First-principles data

amorphous phase of In-Ga-Zn-O with 2:1:3 cation stoichiometry, O atom (bonded to 3 In and 1 Ga; 2.60 Å from the defect) at an O vacancy holding one H (charge -1; as H on metal; the missing O was bonded to 3 In; nearest metals In at 2.1 Å, In at 2.6 Å, In at 2.6 Å, Ga at 2.6 Å and Ga at 3.1 Å)
functional: DFT (r2SCAN)
remark: not checked against measurements; a learned potential made the glass; the structure isn't a minimum in HSE06; it may ionize in a larger cell; metals trap two of the electrons, and in HSE06 such forms are almost never as stable as charge +1; without the cell's charged background, about 0.2 eV higher per unit of positive charge; with the core hole its sign may differ
initial-state O 1s core-level shift (CLS) from the mean O binding energy in the defect-free film: 0.05 eV
initial-state O 1s core-level binding energy shift relative to the same atom in the defect-free structure: 0.09 eV

low-density non-crystalline InGaZnO4 (mass density 4.75 g/cm³), O atom (bonded to 1 In and 3 Zn; 3.64 Å from the defect) at interstitial H (charge +1; as a hydroxyl; nearest metals Ga at 2.4 Å, Zn at 2.6 Å, In at 2.7 Å, Ga at 3.2 Å and Zn at 3.3 Å)
functional: DFT (r2SCAN)
remark: not checked against measurements; a learned potential made the glass; includes a lasting rearrangement of the glass; without the cell's charged background, about 0.2 eV higher per unit of positive charge; with the core hole its sign may differ
initial-state O 1s core-level shift (CLS) from the mean O binding energy in the defect-free film: 0.61 eV
initial-state O 1s core-level binding energy shift relative to the same atom in the defect-free structure: -0.15 eV

amorphous In-Ga-Zn oxide (In:Ga:Zn = 1:4:1), O atom (bonded to 2 In and 1 Ga; 2.53 Å from the defect) at interstitial H (charge -1; as H on metal; nearest metals Ga at 1.7 Å, Ga at 1.8 Å, Ga at 2.6 Å, Zn at 2.7 Å and In at 3.1 Å)
functional: DFT (r2SCAN)
remark: not checked against measurements; a learned potential made the glass; usually not the lowest form at this charge; without the cell's charged background, about 0.2 eV higher per unit of positive charge; with the core hole its sign may differ
initial-state O 1s core-level shift (CLS) from the mean O binding energy in the defect-free film: -0.20 eV
initial-state O 1s core-level binding energy shift relative to the same atom in the defect-free structure: -0.08 eV

amorphous ternary oxide containing gallium and zinc in a mole ratio of 5 to 1, O atom (bonded to 2 Ga and 1 Zn; 3.29 Å from the defect) at an O vacancy with one H 2.4 Å away (charge -1; as H on metal; the missing O was bonded to 2 Ga and 1 Zn; the metals nearest to the vacant site are Ga at 1.5 Å, Zn at 1.7 Å, Ga at 2.1 Å, Ga at 2.6 Å and Ga at 2.9 Å)
functional: DFT (r2SCAN)
remark: not checked against measurements; a learned potential made the glass; metals trap two of the electrons; without the cell's charged background, about 0.2 eV higher per unit of positive charge; with the core hole its sign may differ
initial-state O 1s core-level shift (CLS) from the mean O binding energy in the defect-free film: -0.18 eV
initial-state O 1s core-level binding energy shift relative to the same atom in the defect-free structure: -0.02 eV

amorphous Ga-Zn oxide (Ga:Zn = 1:1), O atom (bonded to 2 Ga and 2 Zn; to 1 Ga and 2 Zn without the defect; 3.90 Å from the defect) at an O vacancy holding two H (charge 0; as two H on metals; the missing O was bonded to 2 Ga and 1 Zn; nearest metals Ga at 1.8 Å, Zn at 2.0 Å, Zn at 3.0 Å, Zn at 3.1 Å and Ga at 3.2 Å)
functional: DFT (r2SCAN)
remark: not checked against measurements; a learned potential made the glass; includes a lasting rearrangement of the glass; with the core hole its sign may differ
initial-state O 1s core-level shift (CLS) from the mean O binding energy in the defect-free film: 0.08 eV
initial-state O 1s core-level binding energy shift relative to the same atom in the defect-free structure: 0.46 eV

amorphous ternary oxide containing gallium and zinc in a mole ratio of 2 to 1, O atom (bonded to 2 Ga and 1 Zn; 2.71 Å from the defect) at an O vacancy holding one H (charge -1; as H on metal; the missing O was bonded to 3 Ga; nearest metals Ga at 1.5 Å, Ga at 2.0 Å, Zn at 2.7 Å, Ga at 2.8 Å and Zn at 3.4 Å)
functional: DFT (r2SCAN)
remark: not checked against measurements; a learned potential made the glass; metals trap two of the electrons; without the cell's charged background, about 0.2 eV higher per unit of positive charge; with the core hole its sign may differ
initial-state O 1s core-level shift (CLS) from the mean O binding energy in the defect-free film: -0.59 eV
initial-state O 1s core-level binding energy shift relative to the same atom in the defect-free structure: -0.02 eV

amorphous phase of In-Ga-Zn-O with 5:1:6 cation stoichiometry, O atom (neighbours Zn at 1.91 Å (which has 5 O), Zn at 1.93 Å (5 O), Zn at 1.95 Å (5 O), Ga at 2.08 Å (5 O); 3.65 Å from the defect) at an O vacancy holding one H (charge +1; as H on metal; the missing O was bonded to 2 In and 2 Zn; nearest metals Zn at 2.0 Å, In at 2.1 Å, In at 2.1 Å, Ga at 3.7 Å and Ga at 3.7 Å)
functional: DFT (r2SCAN)
remark: not checked against measurements; a learned potential made the glass; includes a lasting rearrangement of the glass; without the cell's charged background, about 0.2 eV higher per unit of positive charge; with the core hole its sign may differ
initial-state O 1s core-level shift (CLS) from the mean O binding energy in the defect-free film: -0.58 eV
initial-state O 1s core-level binding energy shift relative to the same atom in the defect-free structure: -0.33 eV

amorphous ternary oxide containing indium and zinc in a mole ratio of 5 to 1, O atom (bonded to 4 In; 3.80 Å from the defect) at interstitial H (charge +1; as a hydroxyl; nearest metals Zn at 2.4 Å, In at 2.7 Å, In at 2.8 Å, In at 3.0 Å and In at 3.5 Å)
functional: DFT (r2SCAN)
remark: not checked against measurements; a learned potential made the glass; without the cell's charged background, about 0.2 eV higher per unit of positive charge; with the core hole its sign may differ
initial-state O 1s core-level shift (CLS) from the mean O binding energy in the defect-free film: -0.09 eV
initial-state O 1s core-level binding energy shift relative to the same atom in the defect-free structure: 0.11 eV